crystal & case & functional & remark & Ta–H bond length [Å] & shortest Ta–Ta bond length [Å] & maximum Ta–Ta bond length [Å] \\
\hline
pristine tantalum (110) substrate & surface Ta atom (bonded to H and 10 Ta; level with the adsorbate-free surface's top heavy atom; one of 2 alike) beside the adsorbed product of the step OMe* → H2C=O* + H* (earlier: OMe is adsorbed alone), surface concentration Γ = 0.81 nm⁻² & r²SCAN+rVV10 & the product may have lower forms & 2.04 & 2.78 & 3.30 \\